With r2SCAN meta-GGA, we obtain for Fe8Cu (I4/mmm) a C11 of 199 GPa, a C12 of 177 GPa, a C13 of 150 GPa, a C33 of 197 GPa, a C44 of 110 GPa and a C66 of 88.3 GPa.

Calculations on triclinic O14P4SrV2 (P-1, no. 2) with r2SCAN+U yield a C24 of 2.3 GPa, a C25 of -22.2 GPa, a C26 of 4.5 GPa, a C34 of -16.1 GPa, a C35 of -4.8 GPa and a C36 of 23.1 GPa.